B-Ta$_{2}$O$_{5}$ (No. 15), Mn at the Ta position / r2SCAN with HSE06 band edges (remark: less sure for a partly filled d or f shell; the host's gap is unsure; this method missed its lab check) / E(2-/3-) - E$_{VBM}$ 3.42 eV / E$_{CBM}$ - E(2-/3-) 1.32 eV
alpha-AlF$_{3}$, Be at the Al position / r2SCAN with HSE06 band edges + a polaron self-interaction correction (remark: the host's gap may be too narrow; this method missed its lab check) / E(0/-) - E$_{VBM}$ 3.72 eV / E$_{CBM}$ - E(0/-) 6.79 eV
diamond cubic Si, Ga-Mn pair ($\mathrm{Ga_{Si}}$–$\mathrm{Mn_{i}}$), minimum-energy configuration at every charge state / r²SCAN / E(+/0) - E$_{VBM}$ 0.47 eV / ∂(ε(+1/0) − E$_{VBM}$)/∂P -20 meV/GPa / pressure coefficient of the (+1/0) transition level relative to the conduction band, as depth below the CBM 2 meV/GPa
Se substitutional at the Pt site of freestanding single-layer 1T-PtSe$_{2}$ / dielectric-dependent range-separated hybrid r2SCAN (remark: such values missed their lab check) / E(+/0) - E$_{VBM}$ 0.53 eV / E$_{CBM}$ - E(+/0) 1.95 eV / (+1/0) charge transition level relative to the vacuum level -5.92 eV
InGaZnO$_{4}$ (indium gallium zinc oxide) (No. 10), Ga-O pair ($\mathrm{Ga_{Zn}}$–$\mathrm{O_{i}}$), no cation disorder, lowest-energy defect geometry at each charge / DD-r2SCAN (remark: the pair may not be bound; not checked against measurements) / E(+/-) - E$_{VBM}$ 2.55 eV / ∂(ε(+1/-1) − E$_{VBM}$)/∂P -11 meV/GPa / pressure coefficient of the (+1/-1) transition level relative to the conduction band, as depth below the CBM 34 meV/GPa
zinc-blende SiC, Ta in an interstitial position / DD-RSH-CAM (remark: a lower state may be missing; spin-orbit coupling matters here, and is left out; less sure for a partly filled d or f shell; an unsure finite-size correction; a charge may not be stable; this method missed its lab check) / E(5+/4+) - E$_{VBM}$ 0.47 eV / E$_{CBM}$ - E(5+/4+) 1.97 eV
2H-MoS2 (P63/mmc), Zr on Mo's site / G0W0 from r2SCAN + r2SCAN+rVV10 relaxation energies (remark: less sure for a partly filled d or f shell; not converged with the cell's size; not checked against measurements) / E(0/-) - E$_{VBM}$ 0.30 eV / E(-/2-) - E$_{VBM}$ 0.74 eV
O$_{2}$_Se in free-standing monolayer 1T-HfSe$_{2}$ / r2SCAN+rVV10 with spin–orbit coupling (remark: the same atoms are lower as another defect; such values missed their lab check) / E(0/2-) - E$_{VBM}$ 0.34 eV / E$_{CBM}$ - E(0/2-) 0.44 eV / (0/-2) charge transition level relative to the vacuum level -5.38 eV
Cl_Se in free-standing monolayer GaSe / r2SCAN+rVV10 (remark: such values missed their lab check) / E(+/0) - E$_{VBM}$ 1.62 eV / E$_{CBM}$ - E(+/0) 0.97 eV / (+1/0) charge transition level relative to the vacuum level -4.46 eV / E(0/-) - E$_{VBM}$ 1.88 eV / E$_{CBM}$ - E(0/-) 0.71 eV / (0/-1) charge transition level relative to the vacuum level -4.20 eV
polar orthorhombic HfO$_{2}$ (No. 29), Hf-site vacancy, spin-polarized, total moment 1 μB at charge state -3 and 0 μB at charge state -4, not the lowest-energy structure but a metastable one at charge state -4 / DD-r2SCAN (remark: one charge is never the lowest (negative U)) / E(3-/4-) - E$_{VBM}$ 2.38 eV / E$_{CBM}$ - E(3-/4-) 4.50 eV
an adatom of Au on free-standing monolayer 1T-SnSe2 / HSE (remark: such values missed their lab check) / E(+/0) - E$_{VBM}$ 1.07 eV / E$_{CBM}$ - E(+/0) 0.45 eV / (+1/0) charge transition level relative to the vacuum level -5.50 eV
wurtzite GaN (P63mc), interstitial O, net spin 1 μB at charge -1 and 0 μB at charge -2, in a metastable form at charge -1 / HISS (remark: one charge is never the lowest (negative U); this method missed its lab check) / E(-/2-) - E$_{VBM}$ 2.12 eV / E$_{CBM}$ - E(-/2-) 1.94 eV